formula & symmetry & case & functional & remark & IP [eV] \\
\hline
As4S3Te3 & - & sheet & HSE06@PBE & doubtful & 6.05 \\
AlAs$_{2}$B & No. 160 & (11$\bar{2}$0) slab, 9.2 Å film & PBEsol & - & 5.02 \\
AsBa$_{2}$GaSn & No. 11 & (010) slab, 6.9 Å film & HSE12 & - & 3.56 \\
Rb4OBr2 & I4/mmm & (100) surface, 8.1 Å film & PBEsol & - & 2.25 \\